Computed values

Compound; Space group; System; Functional; Remark; Result
KTlO(31-1) surface; No. 12; outermost layer KTlO, subsurface KTlO, from the bulk band edges; hybrid DFT (HSE06); -; ionization potential (IP) 3.61 eV
4H-carborundum; -; Ge_Si–O_i complex; hybrid DFT (HSE06); shallow levels aren't counted; "upper limit of the stable charge-state range 1 e; most negative thermodynamically stable charge state -2 e"
DyAl3(10-11) surface; No. 166; outermost layer half a layer of DyAl, subsurface Dy; DFT (r2SCAN); -; surface energy σ 1.31 J m-2
Bi3In5S12; No. 12; neutral V_S, under S-rich conditions, 4i site with fractional coordinates 0.19, 0, 0.35; DFT (r2SCAN); -; "E_f (unrelaxed) 2.10 eV; change in total magnetic moment 0.0 μB"
zincospiroffite (Zn2Te3O8); -; Sm_Te, Wyckoff position 8f (0.14, 0.2, 0.05); r2SCAN with HSE06 band edges; further charges may be stable; "number of unpaired non-4f electrons (q = +1) 0.00; number of unpaired non-4f electrons (q = 0) 1; number of unpaired non-4f electrons (q = -1) 0.00"
orthorhombic perovskite strontium hafnium oxide; No. 62; La_Sr; r2SCAN with HSE06 band edges; further charges may be stable; "no. of unpaired e⁻ (charge +1) 0.00; no. of unpaired e⁻ (charge 0) 1"
Cu3VTeS3(0001) surface; No. 160; outermost layer V, subsurface Te, from the bulk band edges; hybrid DFT (HSE06); -; conduction band minimum below the vacuum level 2.70 eV
Cu0.5Ag0.5GaO2; No. 166; disordered solid solution; DFT (r2SCAN); -; "alloy mixing energy E_mix 12.9 meV atom⁻¹; enthalpic interaction parameter 0.206 eV per shared site; density 6.81 g/cm^3; excess volume over the linear Vegard interpolation between end members -0.1 %"
C18H15CrNO3; P-1; Cr vacancy, in equilibrium with the phases into which the crystal would decompose; r2SCAN+rVV10 with HSE06 band edges; -; "formation energy in the 0 charge state with the Fermi level at the valence band maximum 1.81 eV; formation energy in the -1 charge state with the Fermi level at the valence band maximum 3.43 eV; formation energy in the -2 charge state with the Fermi level at the valence band maximum 7.08 eV"
alpha-Sr3(PO4)2; R-3m; (01-15) surface, ending in O over 2 O; DFT (r2SCAN); -; outward relaxation of surface O atoms relative to the slab center 0.13 angstrom
Ba5Ta4O15(01-11) surface; No. 164; outermost layer BaO2, subsurface O, from the bulk band edges; DFT (r2SCAN); -; conduction band minimum below the vacuum level 2.37 eV
Ag3NbSe2S2; Cmm2; W on Nb's site; r2SCAN+rVV10 with HSE06 band edges; -; "trap level Et − Ev (0/+) 1.09 eV; trap depth Ec − Et (0/+) 1.19 eV; trap level Et − Ev (-/0) 2.02 eV; trap depth Ec − Et (-/0) 0.26 eV"